| Crystal | Symmetry | Case | Theory | Result |
|---|---|---|---|---|
| MgCdW2O8 | No. 3 | - | PET-OMat-S (machine-learned potential) | volume 12.4 Å³ per atom |
| BiSbTe3 | - | two-dimensional crystal, +1.6% biaxial strain in its plane | HSE06@PBE | calculated smallest direct gap 1.321 eV |